Crystal & Case & Functional & Remark & Result \\
\hline
clean TiN(100) vs. amorphous Si$_3$N$_4$ (4.3 NH$_2$/nm², 4.3 NH/nm²) & initial uptake of tricarbonyl(trimethylenemethane)ruthenium after the inhibitor methanethiol (100 Pa; a layer with a one-molecule gap in each cell wherever it stays), precursor pressure of 10 Pa & transition-state theory on optB88-vdW//r²SCAN+rVV10 (no better than guessing on published processes) & r2SCAN+rVV10 missed its lab check on sticking probabilities; first steps on ideal surfaces, not a film's selectivity; one patch of a glass that a learned potential made; the limits are for a further step that takes 1 s or no time; the slab has a lower form; this approach missed its lab check on selectivity; uptake on TiN(100) is rough & lower limit of log10 of the uptake rate on TiN(100) over that on Si3N4 (150 °C) -15.4; lower limit of log10 of the uptake rate on TiN(100) over that on Si3N4 (250 °C) -12.8; lower limit of log10 of the uptake rate on TiN(100) over that on Si3N4 (350 °C) -11.0; upper limit of log10 of the uptake rate on TiN(100) over that on Si3N4 (150 °C) -10.5; upper limit of log10 of the uptake rate on TiN(100) over that on Si3N4 (250 °C) -7.5; upper limit of log10 of the uptake rate on TiN(100) over that on Si3N4 (350 °C) -6.6 \\
TiH$_3$(SH)(g) dissociating to TiH$_3$(g) and SH(g) & - & PBE0-D3(BJ)//ωB97X-D3(BJ) & not checked against measurements & bond dissociation energy at 0 K 3.20 eV \\
gallium zinc oxide (amorphous, 5 Ga per 1 Zn) & Ga atom (neighbours O at 1.82, 1.83 and 1.84 Å; nearest metal Ga at 2.80 Å; 1.68 Å from the defect) at an O vacancy holding one H (charge 0; as H on metal; the missing O was bonded to 2 Ga and 1 Zn; nearest metals Ga at 1.7 Å, Ga at 1.8 Å, Zn at 2.4 Å, Ga at 2.9 Å and Ga at 3.1 Å) & r²SCAN & a learned potential made the glass; this form is never the stable one in HSE06 & net s spin on the atom (in its PAW sphere) 0.029 electrons; net p spin on the atom (in its PAW sphere) 0.069 electrons; net d spin on the atom (in its PAW sphere) 0.021 electrons \\
AsO$_2$Cl → AsOCl + O (gas phase) & - & ωB97M-V//ωB97X-D3(BJ) & not checked against measurements & bond dissociation energy at 0 K 2.66 eV \\
the aqueous oxidation of the Si-Ge bond of Si(SiH3)2(OH)-GeH3 (a cluster model of SiGe) by peracetic acid & 3 further explicit waters, etchant at 1 mol/L, multistep oxidation & ωB97M-V/C-PCM//B3LYP-D4 & this method missed its lab check & Gibbs energy of the reactant complex relative to the separated reactants (25 °C) 24.1 kJ/mol; Gibbs energy of the first transition state relative to the separated reactants (Si-O forms and 2 H transfers, 25 °C) 91.0 kJ/mol; Gibbs energy of the intermediate relative to the separated reactants (adduct, 25 °C) 84.2 kJ/mol; Gibbs energy of the second transition state relative to the separated reactants (Ge-O forms, Si-Ge breaks and O-O breaks, 25 °C) 95.1 kJ/mol; Gibbs energy of the product complex relative to the separated reactants (25 °C) -428.5 kJ/mol \\
the gas-phase ligand exchange Ga(CH3)3 + SiCl4 → Ga(CH3)2Cl + SiCl3CH3 & - & ωB97X-D3(BJ) & - & activation entropy at 298 K and 1 bar (from separated reactants, singlet path) -182.4 J/(mol K); zero-point contribution to the activation enthalpy (from separated reactants, singlet path) 8.3 kJ/mol \\
the reaction HCOOH* → CHOH* + O* on Ru(10-11) & - & rev-vdW-DF2 & - & O-C distance in the transition state (breaking bond) 1.87 Å; magnitude of the transition state's imaginary frequency (rigid slab) 382 cm-1; net Bader charge on the adsorbate in the transition state -0.72 e; zero-point correction to the forward barrier -0.04 eV \\
amorphous InGaZnO4 (cooled at 3 K/ps) & O atom (bonded to 2 In and 1 Ga; 3.17 Å from the defect) at interstitial H (charge +1; as a hydroxyl; nearest metals Ga at 2.5 Å, Ga at 2.5 Å, In at 2.7 Å, In at 2.7 Å and In at 3.0 Å) & LAK on r²SCAN geometries & such values missed their lab check; a learned potential made the glass & quadrupole coupling C_Q of ¹⁷O 5.33 MHz \\